G0W0@ωB97X-D3(BJ)//ωB97X-D3(BJ) gives gaseous Rh(cod) (name: (1,5-cyclooctadiene)rhodium) (remark: not checked against measurements) an electron binding energy of occupied level 19, numbered downward from the highest with degenerate levels taken together of 17.0 eV, an electron binding energy of occupied level 20, numbered downward from the highest with degenerate levels taken together of 17.9 eV, an electron binding energy of occupied level 21, numbered downward from the highest with degenerate levels taken together of 19.2 eV, an electron binding energy of occupied level 22, numbered downward from the highest with degenerate levels taken together of 21.2 eV, an electron binding energy of occupied level 23, numbered downward from the highest with degenerate levels taken together of 21.8 eV and an electron binding energy of occupied level 24, numbered downward from the highest with degenerate levels taken together of 24.0 eV.
G0W0@ωB97X-D3(BJ)//ωB97X-D3(BJ) gives gaseous TaCl4(dmae) (name: tetrachloro(2-dimethylaminoethoxo)tantalum) (remark: not checked against measurements) an electron binding energy of occupied level 19, numbered downward from the highest with degenerate levels taken together of 17.0 eV, an electron binding energy of occupied level 20, numbered downward from the highest with degenerate levels taken together of 17.7 eV, an electron binding energy of occupied level 21, numbered downward from the highest with degenerate levels taken together of 20.5 eV, an electron binding energy of occupied level 22, numbered downward from the highest with degenerate levels taken together of 22.1 eV, an electron binding energy of occupied level 23, numbered downward from the highest with degenerate levels taken together of 23.8 eV and an electron binding energy of occupied level 24, numbered downward from the highest with degenerate levels taken together of 24.1 eV.